Computed values

amorphous SiO₂ surface with an OH density of 4.1 nm⁻², reaction O-[C10H23Si]* + HfCp(NMe2)3 → O-Hf(C5H5)(NMe2)2* + [C10H23Si]NMe2 (HfCp(NMe2)3 = (cyclopentadienyl)tris(dimethylamido)hafnium) at a full inhibitor layer of (dimethylamino)dimethyl(octyl)silane (bound by SiMe2(nOct)(NMe2) + H* → SiC10H23* + C2H7N; 2.8 per nm²), less one molecule per cell,, lateral cell area 1.45 nm², under 10 Pa of gas by transition-state theory on rev-vdW-DF2//r2SCAN+rVV10 (remark: not checked against measurements; one patch of a glass that a learned potential made; the reference layer relaxed to a lower form; the slab has a lower form; with estimated vibrations) → log10 of the rate constant of the reaction from the adsorbed state in s⁻¹ (250 °C) -19.5
clean amorphous HfO₂, HfCl4 adsorbed on a full inhibitor layer of aniline (bound by aniline → C6H6N* + H*; 1.7 per nm²), less one molecule per cell,, lateral cell area 1.19 nm², under 10 Pa of gas by transition-state theory on HSE06-D3(BJ)//r2SCAN+rVV10 (remark: not checked against measurements; one patch of a glass that a learned potential made; the reference layer relaxed to a lower form; with estimated vibrations) → log10 of the equilibrium fractional coverage by the intact molecule, ignoring reactions (250 °C) 0.0
hydroxylated monoclinic ZrO2(-111), with 4.5 bridging OH per nm², carrying the product of O-H* + Mo(MeCp)(CO)2(NO) → O-Mo(CO)2(NO)* + MeCpH, H2 adsorbed, 1.33 nm² cell by ωB97M-V//r2SCAN+rVV10 (remark: not checked against measurements; the reference surface relaxed to a lower form) → molecular adsorption energy (negative if bound) -0.08 eV
Si0.5Ge0.5(100)-(2×1), with one H on each dimer atom, reaction PH2(tBu) → PH2* + tBu* (opening one of the surface's Si-Ge bonds; PH2(tBu) = (tert-butyl)phosphine), 1.22 nm² cell by r2SCAN+rVV10 (remark: this method missed its lab check on barriers; a lower path may exist; one random arrangement of the alloy) → activation barrier (from the adsorbed state) 2.09 eV, transition-state energy (relative to the separated reactants) 1.73 eV
amorphous Al₂O₃ with a surface F density of 7.2 nm⁻², HfCl4 adsorbed on a full inhibitor layer of aniline (bound by aniline → aniline*; 0.9 per nm²), lateral cell area 1.11 nm², under 10 Pa of gas by transition-state theory on HSE06-D3(BJ)//r2SCAN+rVV10 (remark: not checked against measurements; one patch of a glass that a learned potential made; the slab has a lower form; with estimated vibrations) → log10 of the equilibrium fractional coverage by the intact molecule, ignoring reactions (250 °C) -0.6
TiN(111), with a full layer of NH in the places of the next N versus amorphous SiO2 with 4.1 OH per nm², initial uptake of (cyclopentadienyl)tris(dimethylamido)hafnium with no inhibitor, precursor partial pressure 10 Pa by transition-state theory on r2SCAN+rVV10 (no better than guessing on published processes) (remark: this method missed its lab check on sticking probabilities; first steps on ideal surfaces, not a film's selectivity; one patch of a glass that a learned potential made; the slab has a lower form; this approach missed its lab check on selectivity; uptake on NH-covered TiN may be too high) → log10 of the uptake rate on NH-covered TiN over that on SiO2 (150 °C) -19.5, log10 of the uptake rate on NH-covered TiN over that on SiO2 (250 °C) -17.6, log10 of the uptake rate on NH-covered TiN over that on SiO2 (350 °C) -16.2
clean tungsten (110) surface, MoF6 adsorbed on a full inhibitor layer of butylphosphonic acid (bound by BuPO3H2 → PC4H10O3* + ½ H2; 5.4 per nm²), in-plane cell area 1.48 nm² by rev-vdW-DF2//r2SCAN+rVV10 (remark: not checked against measurements; the adsorbed precursor is ionized, so this holds only at about one per cell) → molecular adsorption energy (negative if bound) -1.71 eV
clean copper (110) surface, MoCl5 adsorbed on a full inhibitor layer of aniline (bound by aniline → C6H6N* + ½ H2; 3.7 per nm²), less one molecule per cell,, lateral cell area 1.08 nm², under 10 Pa of gas by transition-state theory on r2SCAN+rVV10 (remark: not checked against measurements; with estimated vibrations) → log10 of the equilibrium fractional coverage by the intact molecule, ignoring reactions (400 °C) 0.0
non-crystalline Si₃N₄ with 4.3 surface NH₂ and 4.3 surface NH per square nanometer, reaction Ru(tmm)(CO)3 → Ru(tmm)(CO)2* + CO (Ru(tmm)(CO)3 = tricarbonyl(trimethylenemethane)ruthenium) at a full inhibitor layer of 1,2-ethanedithiol (bound by ethanedithiol + NH2* → C2H5S2* + NH3; 3.4 per nm²), in-plane cell area 1.16 nm² by r2SCAN+rVV10 (remark: one patch of a glass that a learned potential made; the reference layer relaxed to a lower form; the slab has a lower form) → reacting Ru-N distance at the transition state 3.23 Å, reacting Ru-C distance at the transition state 2.97 Å
Cu2O(100) with 5.6 bridging OH per nm² (a model of copper's native oxide), carrying the product of Ru(C6H6)(chd) → C12H13Ru* + H* (by C-H scission, and then H2O leaves to the gas, taking the surface's OH with it), reaction Ru(chd)(C6H5)* + H2 → RuH(C6H5)(chd·H)*, lateral cell area 1.43 nm², under 10 Pa of gas by transition-state theory on optB88-vdW//r2SCAN+rVV10 (remark: not checked against measurements; a barrierless path may exist; a lower path may exist; the precursor's own reaction is doubtful; with estimated vibrations) → log10 of the rate constant of the reaction from the adsorbed state in s⁻¹ (250 °C) -3.0
uncovered cubic TaN(100) in a distorted form, reaction Ru(dmbd)(CO)3 → C9H9O3Ru* + H* (by C-H scission, with the H going to the surface's N; Ru(dmbd)(CO)3 = tricarbonyl(2,3-dimethylbutadiene)ruthenium), in-plane cell area 1.54 nm² by r2SCAN+rVV10 (remark: this method missed its lab check on barriers; a structure isn't fully relaxed; includes a rearrangement of the surface; its electronic state is in doubt; the adsorbed molecule has a nearly broken bond; the ideal slab's distortion is peculiar to this cell) → activation barrier (from the adsorbed state) 1.94 eV
Mo(110) with a (2×1) array of threefold-coordinated O adatoms at a coverage of 0.5 ML, reaction RuCp2 → C10H9Ru* + H* (by C-H scission, with the H going to the surface's O; RuCp2 = bis(cyclopentadienyl)ruthenium), in-plane cell area 1.12 nm² by r2SCAN+rVV10 → length of the new H-O bond in the product 1.00 Å
clean (100) surface of TiN, Mo(CO)6 adsorbed on a full inhibitor layer of butanal (bound by butanal → C4H7O* + ½ H2; 5.6 per nm²), in-plane cell area 1.78 nm² by optB88-vdW//r2SCAN+rVV10 (remark: not checked against measurements) → molecular adsorption energy (negative if bound) -0.74 eV
clean cobalt (0001) surface, reaction C4H10O3P* → C4H10O2P* + O* at a full inhibitor layer of butylphosphonic acid (bound by BuPO3H2 → PC4H10O3* + ½ H2; 5.4 per nm²), in-plane cell area 1.47 nm² by optB88-vdW//r2SCAN+rVV10 (remark: r2SCAN+rVV10 missed its lab check on layers' densities and losses; the products may lie far above their lowest places) → reaction energy (to the adsorbed products) 1.49 eV
clean ruthenium (0001) surface, reaction C8H18O3P* + H2O → OctPO3H2 + OH* at a full inhibitor layer of octylphosphonic acid (bound by OctPO3H2 → PC8H18O3* + ½ H2; 5.7 per nm²), in-plane cell area 1.57 nm² by optB88-vdW//r2SCAN+rVV10 (remark: r2SCAN+rVV10 missed its lab check on layers' densities and losses; a higher saddle may lie on the way; other bonds change too) → transition-state energy (relative to the separated reactants) 2.31 eV
Si(100)-2×1 fully covered by H–Si–Si–NH₂ dimers with the same orientation along the row, reaction Si-H* + Hf(MeCp)2Me(OMe) → Si-Hf(MeCp)2(OMe)* + CH4 (Hf(MeCp)2Me(OMe) = methoxo(methyl)bis(methylcyclopentadienyl)hafnium), lateral cell area 1.18 nm², under 10 Pa of gas by transition-state theory on ωB97M-V//r2SCAN+rVV10 (remark: r2SCAN+rVV10 missed its lab check on sticking probabilities; crowded by its periodic images; with estimated vibrations) → log10 of the net rate per site in s⁻¹, ignoring competing reactions (150 °C) -14.8, log10 of the net rate per site in s⁻¹, ignoring competing reactions (250 °C) -12.8, log10 of the net rate per site in s⁻¹, ignoring competing reactions (350 °C) -11.4, log10 of the net rate per site in s⁻¹, ignoring competing reactions (450 °C) -10.3
uncovered WC(0001) terminated by W, MoF6 adsorbed, lateral cell area 0.88 nm², under 10 Pa of gas by transition-state theory on rev-vdW-DF2//r2SCAN+rVV10 (remark: not checked against measurements) → log10 of the equilibrium fractional coverage by the intact molecule, ignoring reactions (250 °C) 0.0
clean tantalum (110) surface, MoCl5 adsorbed on a full inhibitor layer of aniline (bound by aniline → C6H6N* + ½ H2; 2.4 per nm²), in-plane cell area 1.23 nm² by r2SCAN+rVV10 (remark: not checked against measurements; the adsorbed precursor is ionized, so this holds only at about one per cell) → molecular adsorption energy (negative if bound) -2.49 eV
amorphous MoO3 with 4.1 OH per nm² (a model of molybdenum's native oxide), reaction Ru(tmm)(CO)3 → Ru(tmm)(CO)2* + CO (Ru(tmm)(CO)3 = tricarbonyl(trimethylenemethane)ruthenium) at a full inhibitor layer of (dimethylamino)trimethylsilane (bound by SiMe3(NMe2) + H* → SiC3H9* + C2H7N; 2.7 per nm²), less one molecule per cell,, 1.46 nm² cell, gas at 10 Pa by transition-state theory on HSE06-D3(BJ)//r2SCAN+rVV10 (remark: not checked against measurements; a structure isn't fully relaxed; from a constrained structure, not a true saddle; one patch of a glass that a learned potential made; with estimated vibrations) → log10 of the net rate per site in s⁻¹, ignoring competing reactions (250 °C) -12.9, log10 of the net rate per site in s⁻¹, ignoring competing reactions (350 °C) -10.7
amorphous WO3 with 4.1 OH per nm² (a model of tungsten's native oxide), carrying the product of O-H* + Mo(cht)(CO)3 → O-Mo(CO)3(cht·H)*, reaction Mo(CO)3(cht·H)* + H2 → Mo(CO)2(cht·H)(H2)* + CO, in-plane cell area 1.46 nm² by rev-vdW-DF2//r2SCAN+rVV10 (remark: not checked against measurements; one patch of a glass that a learned potential made; the precursor's own reaction is doubtful) → activation barrier (from the adsorbed state) 1.47 eV, transition-state energy (relative to the separated reactants) 1.37 eV, reaction energy (from the separated reactants to the separated products) 0.89 eV
amorphous Ta₂O₅ surface with an OH density of 4.7 nm⁻², reaction O-H* + Ru(cymene)(chd) → O-Ru(chd)(cymene·H)* (Ru(cymene)(chd) = (1,3-cyclohexadiene)(p-cymene)ruthenium), in-plane cell area 1.27 nm² by optB88-vdW//r2SCAN+rVV10 (remark: r2SCAN+rVV10 missed its lab check on barriers; a lower path may exist; one patch of a glass that a learned potential made; the slab has a lower form) → activation barrier (from the adsorbed state) 1.42 eV, transition-state energy (relative to the separated reactants) -0.21 eV
amorphous-like RuO₂ layer on Ru(0001) with 3.8 surface OH per nm² (modelling Ru's native oxide), reaction hexyne → C6H10* (in which its C bonds to the surface's O; hexyne = 3-hexyne), in-plane cell area 1.57 nm² by r2SCAN+rVV10 (remark: this method missed its lab check on barriers; one patch of a glass that a learned potential made) → activation barrier (from the adsorbed state) 1.18 eV, transition-state energy (relative to the separated reactants) -0.22 eV
amorphous InGaZnO₄ surface with an OH density of 6.9 nm⁻², reaction Hf(NEtMe)4 → Hf(NEtMe)3* + NEtMe* (Hf(NEtMe)4 = tetrakis(ethylmethylamido)hafnium), in-plane cell area 2.33 nm² by r2SCAN+rVV10 (remark: one patch of a glass that a learned potential made; the slab has a lower form) → Bader charge of the reacting O atom at the transition state -1.27 e, Bader charge of the reacting Zn atom at the transition state 1.32 e, Bader charge of the reacting Hf atom at the transition state 2.51 e, Bader charge of the reacting N atom at the transition state -1.25 e